crystal & space group & theory & remark & result \\
\hline
Ni2Rh3Si3 & Pbam, #55 & DFT-r2SCAN & - & theoretical energy band gap 0.0 eV \\
SrPdCu & Imma, #74 & r2SCAN+rVV10 & - & density 7.48 g/cm^3; energy above the lowest-energy combination of other phases 32 meV per atom; cohesion energy 3.86 eV atom⁻¹; electronic DOS g(E_F) 0.25 per eV per atom \\
Sr2PaN3 & C2/m, #12 & the RPA on formation and cohesion (on r2SCAN's orbitals) & - & formation energy E_f at the RPA level -1.43 eV atom⁻¹ \\
Li29MgZnO(CN2)15(NH2) & P1 & DFT-HSE06 & - & theoretical energy band gap 5.0 eV \\
Ca3CdS4 (110) & Pm-3m, #221 & DFT-r2SCAN & - & specific surface energy 0.7 J/m² \\
Li4Mg24Zn8Hf3O40 & P1, #1 & DFT-r2SCAN & - & E_f -2.6 eV atom⁻¹ \\
ScNbN & P4/nmm & DFT-r2SCAN & - & B_0 183 GPa \\
Y2AuAlO5 & P-6m2, #187 & r2SCAN, without spin-orbit coupling, over all directions & - & effective mass of electrons 0.52 m0 \\
fluorite cadmium difluoride & Fm-3m, #225 & DFT-r2SCAN & - & magnetic moment 0.0 Bohr magnetons per atom \\
Hf8N & P-3m1, #164 & DFT-r2SCAN & - & modulus of rigidity 77 GPa; Young's modulus (Y) 192 GPa \\
LiCu5Mg3Zn4Al4Se16 (-111) & P1, #1 & DFT-r2SCAN & - & specific surface energy 0.5 J/m² \\
PtZn3 (112) & I4/mmm, #139 & PET-MAD, on structures that it relaxed and DFT didn't & on (112), next to Pt & H2 dissociation barrier starting from the gas-phase molecule, with energies and relaxed structures from a machine-learned interatomic potential 0.26 eV; transition-state energy E_TS for dissociative adsorption of H2 (ML force field for both relaxation and energies) 0.26 eV; E_ads(dissociated H2, adjacent fragments, MLIP//MLIP) -0.14 eV \\